Simulation summary

zinc silicon diarsenide in I2_12_12_1, neutral Zn vacancy, biaxially strained by -1% in the (100) plane (ordered-cell indices), supercell of 32 atoms, chemical potentials of the pure elements by PBE (remark: doubtful: it includes the strain energy of another functional's geometry) → formation energy 1.8 eV
CsCl-type TiRu, (110)-oriented surface, film thickness 13.1 Å by PBE → mean NN distance 2.622 Å, film thickness (nucleus to nucleus) 10.92 Å, smallest interatomic separation 2.535 Å
La2ScS3 in Immm by PBE → volume per atom 23 A^3/atom
VNbO4 in Imm2, N at the O position (next to 1 Nb and 1 V), with 25% nitrogen by HSE06 → net spin magnetic moment per cell 1 μ_B, maximum spin magnetic moment on a single atom 0.738 μ_B